Calculated properties

Formula  Case  Method  Remark  Result
a-Si3N4 with 4.3 NH2/nm² and 4.3 NH/nm²  reaction N-[C3H7Cl2Si]* + MoCl5 → N-MoCl4* + [C3H7Cl2Si]Cl at a full inhibitor layer of trichloro(propyl)silane (bound by Si(nPr)Cl3 + H* → SiC3H7Cl2* + HCl; 2.6 per nm²), less one molecule per cell,, supercell area 1.16 nm², p_gas = 10 Pa  transition-state theory on r2SCAN+rVV10  not checked against measurements; from a constrained structure, not a true saddle; its edge-sharing tetrahedra may be unusually reactive; one patch of a glass that a learned potential made; the separated products may be too high; the slab has a lower form; with estimated vibrations  log10 of the net rate per site in s⁻¹ at 250 °C, ignoring competing reactions -20.0; log10 of the net rate per site in s⁻¹ at 400 °C, ignoring competing reactions -16.0; log10 of the net rate per site in s⁻¹ at 550 °C, ignoring competing reactions -13.4
the gas-phase reaction TaF5 + H2S → TaF4(SH) + HF  -  CCSD(T)//PBE0-D3(BJ)  not checked against measurements; the saddle lies below the separated products; the barrier from the reactants' complex may be much higher  ΔH‡ (298 K), one step, relative to separated reactants 40.4 kJ/mol
polar orthorhombic (space group No. 29) Hf0.5Zr0.5O2 co-substituted with La (6.25% of cation sites) and Ti (3.12% of cation sites) plus compensating O-site vacancies (1.56% of O sites)  stress-free, one SQS (Zr15Hf14La2TiO63), homogeneous switching, polar layers become spacers and spacers become polar  r2SCAN  the same calculation in r2SCAN+rVV10 missed its lab check; real films switch at far lower fields  forward-switching intrinsic Ec, from the steepest gradient of the energy–polarization path 9.3 MV/cm; intrinsic coercive field from the maximum slope of the switching path, backward 9.9 MV/cm
interstitial O2 molecule in a-InGaZnO of composition In:Ga:Zn = 3:2:1  site: beside a void, form at q = 0: triplet O2, metal bonds: none on either O  HSE06 (relaxed in HSE06)  a learned potential made the glass; not checked against measurements, and a related check on crystals missed; one site in one model  effective electron correlation energy (U) 0.22 eV